Simulation summary

Task: estimate the HSE06+BSE result for CdGeMg2O4 (space group Pmm2).
Answer: binding energy of the lowest direct exciton 0.377 eV, energy of the lowest bright exciton 1.542 eV and onset of strong absorption (10 per μm) 1.473 eV

Task: estimate the HSE06+BSE result for ordered Na2Li2Hf0.5Ti0.5O4 (space group P-1).
Answer: binding energy of the lowest direct exciton 1.411 eV, energy of the lowest bright exciton 3.466 eV and refractive index at 589 nm with excitons 1.974